r2SCAN meta-GGA gives CaLaMg$_2$Au$_4$ (R$\bar{3}$m, rhombohedral) a hyperbolic spectral bandwidth Δ(ħω) of 0.00 eV and an average interband dielectric loss factor ε″ over the 800–2500 nm band of 28.
r2SCAN+rVV10 predicts that CsCaTaS4 (P21/m) has a conduction-band effective mass along b of 0.74 m_0, an electron effective mass along a direction 4° from [10$\bar{1}$] of 2.8 m_0 and an electron effective mass along a direction 16° from [101] of 4.5 m_0.